wurtzite ZnO (P6$_{3}$mc, hexagonal), Cu$_{\mathrm{Zn}}$–H$_{\mathrm{i}}$ complex, charge +1, spin 1/2, about Cs symmetry, nucleus: Zn with 4 O at 1.96 to 2.02 Å, 3.04 Å from the atom with the most spin, mean of 2 alike; r²SCAN on HSE06 geometries (remark: the isotropic part lacks core polarization); a$_{iso}$(⁶⁷Zn) -3.34 MHz; axial hyperfine parameter b(⁶⁷Zn) (where A∥ = a + 2b) -0.41 MHz
ZnGaInO$_{4}$ (P2/m, monoclinic), W$_{\mathrm{In}}$–V$_{\mathrm{Ga}}$ complex, Ga and Zn ordered in rows, charge +1, spin 1/2, on the In site with 6 O at a mean 2.19 Å, about C1 symmetry, nucleus: Zn with 4 O at 1.94 to 2.00 Å, 1.97 Å from the atom with the most spin; DD-PBE0 on HSE06 geometries (remark: not fully relaxed; the isotropic part lacks core polarization); a$_{iso}$(⁶⁷Zn) -17.1 MHz; axial hyperfine parameter b(⁶⁷Zn) (where A∥ = a + 2b) -1.96 MHz